DFT results

At the PBE level, W3Al2MoN6 (Cm) (remark: doubtful: the cell and its end members may not have kept one structure) shows a ΔE_mix vs. Cm WMoN2 and Cm WAlN2 of -32.42 meV/atom.